Crystal & Case & Method & Shortest P-Ir contact [Å] & net Bader charge of the P solute atom [e] & Additional expansion perpendicular to the boundary plane vs. the clean boundary [Å] \\
\hline
P at the Σ5 (210)[001] symmetric tilt grain boundary in fcc Ir & substitutional at Ir site, 3.03 solute atoms/nm² & r2SCAN & 2.28 & 0.21 & -0.16 \\